First-principles data

* zincblende Si$_{0.5}$Ge$_{0.5}$ (space group #216), $\mathrm{Mn_{i}}$ defect, an ordered alloy, charge +1, spin 2, about C3v symmetry, nucleus: Ge with 4 Si at 2.40 to 2.46 Å and 1 Mn at 2.81 Å, 2.81 Å from the atom with the most spin, mean of 3 alike: DFT-HSE06 (remark: the isotropic part lacks core polarization) isotropic ⁷³Ge hyperfine coupling a -2.63 MHz, axial ⁷³Ge hyperfine coupling b (A∥ = a + 2b) -0.65 MHz